Crystal	Symmetry	System	Functional	DOS within ~0.4 eV of EF [states/eV per atom]
Ce4Rh12Si	Im-3m	neutral Si-on-Rh antisite (12-fold site), 34-atom cell	MVS	0.816